PBE+D3(BJ) predicts that a two-dimensional (2D) nanosheet of Janus SnSSe [P3m1] (1-layer-thick film) has a cleaving energy of 0.35 J m-2.
DFT-LDA predicts that a sheet of PbSn2O3 [Pmmn] (2 layers) has an electron affinity of 3.56 eV.